Computed values

Task: estimate the HSE12 result for a neutral S vacancy in Pb6S2Se3Te (space group P-1) (36-atom cell).
Answer: computed widest gap near the Fermi level 0.644 eV and computed gap between filled and empty levels 0.644 eV

Task: estimate the r2SCAN result for C incorporated on the O sublattice (CO) (6-fold site) in orthorhombic perovskite potassium niobate (1 in 18).
Answer: lattice constant a 3.967 Å, lattice constant b 5.773 Å, lattice constant c 5.792 Å, mean distance from the doped site to its nearest neighbour 2.150 Å and change in volume per atom 1.928 %